DFT results

When the YRhAu2 (100) surface in No. 119 (slab thickness = 10.4 Å) is calculated with PBEsol, the DOS within ~0.2 eV of EF is 0.500 states/eV per atom.
We ran MS-B86bl on the (010) surface of Ga2PAs in P21/m (17.6 Å film) and found that its calculated band gap Eg is 0.8 eV. Experimentally, bulk GaP0.5As0.5 (alloy, F-43m) has a band gap of 2.05 eV.
When CoPt2Si3 in P21/m is calculated with rSCAN (remark: doubtful: it includes the strain energy of another functional's geometry), the formation enthalpy is -0.5 eV/atom.
We ran r2SCAN on Ga at the Hg position (Ga_Hg) in Cu2HgSnS2Te2 in No. 42 (on 1 of 4 sublattice sites) and found that its a-axis length is 8.474 Å, its unit-cell edge length b is 8.326 Å, its c-axis lattice parameter is 11.52 Å, its mean distance between the dopant and its 4 nearest neighbours is 2.479 Å and its change in cell volume per atom is -0.947 %.